CrB-type YSi (space group Cmcm), In(Si), 1 in 16 by HSE06 → average DOS within approximately ±0.4 eV of the Fermi level 0.433 states/eV per atom
CaRh2GaGe (space group I4mm), (100)-oriented surface, 4.2 Å film by HSE06 → average DOS within approximately ±0.2 eV of the Fermi level 0.570 states/eV per atom